Calculated properties

Within r²SCAN, La3Ag3Ga2 [Cmcm] is found to have a field gradient Vzz (Ga) of 3.10 ×10²¹ V/m², a field gradient's asymmetry (Ga) of 0.89, a quadrupole coupling size (Ga) of 12.8 MHz and a highest NQR line (Ga) of 7.20 MHz.